Simulation summary

Compound, Space group, System, Theory, Remark, Result
tetragonal LaNi2B2C (lanthanum nickel borocarbide), "I4/mmm, No. 139", -, DFT (PBE), doubtful, mean density of states in a window of roughly ±0.2 eV centred on EF 0.389 states/eV per atom
zinc blende cadmium selenide, "F-43m, No. 216", +1.5% [001] uniaxial strain, bond-order (force field), -, elastic strain energy 0.828 meV/atom; uniaxial stress (tension positive) 0.616 GPa
hexagonal Y2SSe2, "P-6m2, No. 187", -, DFT (PBEsol), -, calculated lowest direct band-gap energy E_dir 1.576 eV
monoclinic AuAlMo2O8, "P2, No. 3", -, DFT (PBE), doubtful, hole conductivity effective mass (directional harmonic mean) 1.179 m₀